At the r2SCAN+D4 level, Cs$_6$OTeS (P3m1, No. 156) (remark: doubtful: the cell and its end members may not have kept one structure) shows an E$_{mix}$ (ref. Cs$_6$OTe$_2$ and Cs$_6$OS$_2$, both P-3m1) of 13.18 meV per atom.